Computed values

ordered SrSe0.5Te0.5 [P4/mmm, no. 123] was studied in SG4, where its average volume per atom equals 33.1 A^3/atom.